First-principles data

Crystal & Space group & Case & Functional & Remark & Result \\
\hline
low quartz (silicon(IV) oxide) & - & complex formed by carbon substituting for silicon and a silicon vacancy, charge 0, C1 symmetry, local vibrational mode: the 3rd highest of 5, in a phonon gap & r²SCAN & its lab check passed, but had no case like this; may depend on the cell's size and k-points & harmonic vibrational frequency 942 cm-1; ω$_{harm}$ (¹⁶O→¹⁸O at defect O) 940 cm-1 \\
hydroxylated monoclinic HfO2(-111), with 2.3 terminal OH and 2.3 bridging OH per nm² & - & band of the symmetric C-H stretch of CH3 bonded to Si (3 modes per cell) at the reacting site after the step O-H* + SiMe3Cl → O-SiMe3* + HCl, 1.3 nm² cell & r2SCAN+rVV10 & such values missed their lab check in r2SCAN+rVV10; the product may have lower forms & intensity-weighted band centre (harmonic) 2994 cm-1; anharmonic frequency (Morse estimate) 2867 cm-1; harmonic vibrational frequency upon H-to-D isotopic substitution 2152 cm-1 \\
otherwise H-passivated Si(001)-(2×1) surface & - & band of the antisymmetric Si-H stretch of SiH3 bonded to Ge (2 modes per cell) at the reacting site after the step SiH4(g) → SiH3* + H* (at the two atoms of one dimer (bare Si and bare Ge)), 2.4 nm² surface cell & GGA-PBEsol & the product may have lower forms & intensity-weighted band centre (harmonic) 2152 cm-1 \\
4H-SiC & P63mc & P on Si's site next to interstitial C, 4H polytype, charge 0, Cs symmetry, local vibrational mode: the 2nd highest of 4, shared by the defect's C and P & HSE06 at r2SCAN's lattice & may lie within the host's longitudinal optical band & harmonic vibrational frequency 1010 cm-1 \\
β-Si3N4(0001) with 6.0 NH2 and 6.0 NH per nm² & - & band of the bend of NH bonded to two Si (3 modes per cell) at the reacting site before the step N-H* + Hf(OMe)4 → N-Hf(OMe)3* + MeOH, 1.5 nm² cell & r2SCAN+rVV10 & such values missed their lab check in r2SCAN+rVV10 & intensity-weighted band centre (harmonic) 1214 cm-1; harmonic vibrational frequency upon H-to-D isotopic substitution 1023 cm-1 \\
germanium-I & - & carbon in an interstitial position, at the measured lattice, charge 0, Cs symmetry, local vibrational mode: the 3rd highest of 3 & GGA-PBEsol & the ground state's spin is unsure & harmonic vibrational frequency (64-site supercell, single k-point) 308 cm-1 \\
2H-WS2 & P63/mmc & C on S's site next to interstitial H, 2H polytype, at the measured lattice, charge -1, C3v symmetry, local vibrational mode: the 2nd highest of 4, a bend or wag of H across its bond to C, 2-fold degenerate & RPBE & - & harmonic vibrational frequency 849 cm-1 \\
hydroxylated α-Al$_{2}$O$_{3}$(0001) with a bridging OH density of 15.3 nm⁻² & - & band of the bend of OH bonded to two Al and Hf (the higher in wavenumber of 2 such; 2 modes per cell) at the reacting site before the step O-HfCl3* + H2O → O-HfCl2(OH)* + HCl (earlier: HfCl4 binds at O-H and loses Cl as HCl), 1.4 nm² surface cell & rev-vdW-DF2 & such values missed their lab check in r2SCAN+rVV10 & intensity-weighted band centre (harmonic) 1090 cm-1 \\